DFT results

Within scalar-relativistic ωB97M-V, the isolated neutral As–Hf diatomic system (lowest electronic state found, relative to the separate atoms) (remark: not checked against measurements; lacks spin-orbit coupling, which matters here) is found to have a two-body interaction energy at 1.6 Å separation of 11.49 eV, a two-body interaction energy at 1.8 Å separation of 2.357 eV, a two-body interaction energy at 2 Å separation of -1.596 eV and a two-body interaction energy at 2.2 Å separation of -2.850 eV. Within RPBE//r2SCAN+rVV10, the etch step HCl(g) → Cl (on 1 Al) + H (on 1 O) (HCl splitting its H-Cl bond, starting over Al and O) on amorphous Al2O3 with no adsorbates or capping groups (1.11 nm² cell) (remark: not checked against measurements; one patch of a glass that a learned potential made) is found to have a binding energy of the reactant to the surface (negative if bound) of 0.02 eV and a relative energy of the product (separated reactants = 0) of -1.88 eV. the gas-phase reaction AlH3(N(CH3)3) → AlH2(N(CH3)3) + H was studied in optB88-vdW//PBE0-D3(BJ) (remark: not checked against measurements), where its enthalpy of reaction at 298 K equals 362.1 kJ/mol. Within DD-PBE0, interstitial Cl in amorphous In-Ga oxide (In:Ga = 2:1) (at a site where it rests at charge -1 as a chloride ion, with Cl bonded to In at 2.44 Å, In at 2.74 Å, Fermi level at the conduction band minimum, against ½Cl2) (remark: a learned potential made the glass; not checked against measurements; one site in one model; includes a lasting rearrangement of the glass) is found to have an E_form, charge state -1 of -1.12 eV. An O atom (bonded to 1 In and 2 Ga; 2.81 Å from the defect) at interstitial H (charge -1; as H on metal; nearest metals In at 1.9 Å, In at 2.0 Å, Ga at 2.6 Å, Ga at 3.1 Å and In at 3.1 Å) in amorphous InGaZnO_x (In/Ga/Zn molar ratio 2/2/1) was studied in LAK on r2SCAN geometries (remark: such values missed their lab check; a learned potential made the glass; usually not the lowest form at this charge; the sign means little, as η is near 1), where its electric quadrupole coupling constant C_Q of the O-17 nucleus equals -4.40 MHz. Within r2SCAN, S trapped at a vacancy in Ir (space group Fm-3m) (S next to 8 Ir, including the vacancy's formation, S taken from H2S with release of H2) (remark: not checked against measurements) is found to have a dissolution energy neglecting zero-point vibrations of 2.71 eV and a heat of solution with zero-point correction of 2.62 eV. polar Pca2₁ Hf0.5Zr0.5O2 containing Zn on 3.12% of cation sites together with compensating O-site vacancies on 1.56% of O sites ((001) film at -2% biaxial strain, one quasi-random Zr16Hf15ZnO63 cell, single domain, axis 1 the long one and 3 along the polarization as counted from fluorite) was studied in r2SCAN (remark: not checked against measurements), where its C44 equals 87 GPa, its C55 equals 90 GPa and its C66 equals 135 GPa. wurtzite Ga0.75Sc0.25N with 50% Al on the cation sublattice (stress-free, one quasi-random Al24Sc12Ga12N48 cell) was studied in r2SCAN (remark: the same calculation in HSE06 missed its lab check), where its calculated band gap Eg (counting any defect levels) equals 3.84 eV. an adlayer of CoCp on Co/Si-terminated CoSi(100) (1.17 nm² cell) was studied in RPBE//rev-vdW-DF2 (remark: not checked against measurements), where its E_form per adsorbate (mean, 0.9 nm⁻², reference states Co(s), CH4(g), H2(g)) equals 5.66 eV, its E_form per adsorbate (mean, 1.7 nm⁻², reference states Co(s), CH4(g), H2(g)) equals 5.73 eV, its E_form per adsorbate (mean, 2.6 nm⁻², reference states Co(s), CH4(g), H2(g)) equals 6.03 eV and its E_form per adsorbate (mean, 4.3 nm⁻², reference states Co(s), CH4(g), H2(g)) equals 7.09 eV. the gas-phase reaction Hf(NMe2)3 → Hf(NMe2)2 + NMe2 was studied in a collision-limit estimate on ωB97M-V//PBE0-D3(BJ) (remark: not checked against measurements), where its common logarithm of an upper bound on the high-pressure-limit rate constant in s⁻¹ at 200 °C equals -19.3, its common logarithm of an upper bound on the high-pressure-limit rate constant in s⁻¹ at 300 °C equals -12.6 and its common logarithm of an upper bound on the high-pressure-limit rate constant in s⁻¹ at 400 °C equals -7.9. layered hexagonal (held flat) GaN with Sc on 25% of the cation sites (stress-free, one quasi-random Ga36Sc12N48 cell) was studied in PBEsol (remark: not checked against measurements), where its energy relative to the wurtzite phase equals 248.3 meV per formula unit. Cu2As (space group P4/nmm, #129) was studied in RPBE (remark: not checked against measurements), where its total EPC strength λ equals 0.500, its transport e-ph coupling strength in the a direction, λtr,a equals 0.556, its c-axis transport electron–phonon coupling constant equals 0.483 and its ωln (log-averaged phonon frequency) equals 9.68 meV. An O atom (bonded to 2 Si at 1.63 to 1.65 Å with an angle of 121°; 5.3 Å from the defect's centre; 1.9 Å into the Si from the interface) at interstitial H (charge -1; 0.7 Å into the Si from the interface) in a stack of Si4O5N2 on Si(001) was studied in PBEsol ΔSCF on HSE06 geometries (remark: atoms' shifts narrowly missed their lab check; one small model of the interface; includes this model's interface dipole), where its EB − ⟨EB⟩ for O 1s (average taken inside the amorphous Si4O5N2 without the defect) equals -1.57 eV, its initial-state contribution to the O 1s core-level shift relative to the mean line position inside defect-free amorphous Si4O5N2 equals -0.44 eV and its final-state shift ΔEFS(O 1s) vs. the mean line inside a-Si4O5N2 without the defect equals -1.13 eV. Within r2SCAN+rVV10, MoCl5 adsorbed on a full inhibitor layer of thiophene (bound by thiophene → C4H3S* + ½ H2; 3.9 per nm²) on bare TiN(100) slab (1.78 nm² cell) (remark: not checked against measurements) is found to have a molecular E_ads, negative for exothermic adsorption of -2.95 eV. [AlCl(OH)(H2O)4]⁺(aq) (octahedral, singlet) was studied in B3LYP-D4/C-PCM with no outer waters, where its O–H distance for the bond involving the most positive hydrogen atom equals 0.973 Å, its zero-point energy equals 305.0 kJ/mol and its CN of Al equals 6. Within RPBE//rev-vdW-DF2, the reaction Al(CH3)3F* + RuF4* → Al(CH3)2F* + Ru(CH3)F4* on Ru(0001) (remark: a bond is so stretched that an adsorbate may be little more than its pieces; a pose with a barely broken bond is lower; the path may not begin at the reactant's pose; only an estimate, as no saddle converged; a reactant or product has no intact minimum; further bonds break past the saddle) is found to have an activation energy relative to the separately adsorbed reactants of 1.41 eV.